Calculated properties

Calculations on Zn3CdSb4P4 (P1) with HSE06 hybrid DFT (remark: doubtful: it includes the strain energy of another functional's geometry) yield a mixing energy relative to CdSbP and ZnSbP in the C2 structure of 8.670 meV/atom.

Calculations on CdZnSb₂P₂ (P1) with HSE06 hybrid DFT (remark: doubtful: it includes the strain energy of another functional's geometry) yield a mixing energy relative to CdSbP and ZnSbP in the C2 structure of 7.707 meV/atom.